BaPdAs [P6̄m2] | HSE06 | E_f: -1.10 eV/atom
CaPdO₃ [P6₃22] | RPA@r2SCAN | E_f: -1.61 eV/atom
Ca6HfSe2S6 [Fm-3m] | r²SCAN | E_f: -2.30 eV/atom
Ti4Se5 [I4/m] | HSE06 | E_f: -1.13 eV/atom
CaIn₂PbI₅Br [P1] | HSE06 | E_f: -1.06 eV/atom
Mg₄AgPt₃Sb₄ [P4̄3m] | LAK | E_f: -0.62 eV/atom
LaPt₄Zn₂ [I4/mmm] | HSE06 (remark: doubtful: it includes the strain energy of another functional's geometry) | E_f: -0.78 eV/atom
Y₂RuNiZn [Imm2] | rev-vdW-DF2 (remark: doubtful: it includes the strain energy of another functional's geometry) | E_f: -0.44 eV/atom
Cu₂AuSn₂ [P3m1] | PET-OMat-S (machine-learned potential) | E_f: -0.02 eV/atom
SrAl₄S₇ [C2/c] | SevenNet-l3i5 (machine-learned potential) | E_f: -1.28 eV/atom
Cs₄K₃RbTe₄ [P4̄3m] | r²SCAN | E_f: -1.20 eV/atom
MgBe₂Te₃ [Cc] | PET-OMAD-S (machine-learned potential) | E_f: -0.47 eV/atom